Task: estimate the r2SCAN meta-GGA result for Na2BH4 in P3m1.
Answer: volume 14.8 Å³ per atom